Calculated properties

We ran GGA-PBEsol on a film with its surfaces parallel to the (110) planes of gallium(III) nitride (about 8 Å thick, with Al for the outermost Ga) and found that its mean NN distance is 1.990 Å, its geometric thickness (center to center of the outermost atoms) is 5.830 Å and its nearest-neighbour distance from a substitution site to the rest of the slab is 1.933 Å.

When orthorhombic K2HfH4F2 [Amm2, no. 38] is calculated with r²SCAN, the hole conductivity effective mass (directional harmonic mean) is 1.776 mₑ, the polycrystalline shear modulus in the Voigt-Reuss-Hill approximation is 31.26 GPa, the Hill Young's modulus EH is 77.45 GPa, the polycrystalline Poisson's ratio ν (Hill average) is 0.239, the longitudinal wave velocity of the polycrystalline aggregate is 4.557 km/s and the polycrystalline transverse sound velocity is 2.670 km/s.

We ran HSE on N-site C (site 4 of 4) in hexagonal Ta4Nb3N7 [P-6m2, no. 187] (3.57% C) and found that its calculated gap between the highest occupied and lowest unoccupied levels is 0.000 eV.

We ran GGA-PBEsol on a neutral Zn-on-Mn antisite in MnZnF4 [Pnc2] (24-atom cell) (remark: not the ground state) and found that its total spin magnetic moment of the cell is 15 μ_B and its largest local magnetic moment (spin contribution) is 4.322 μ_B.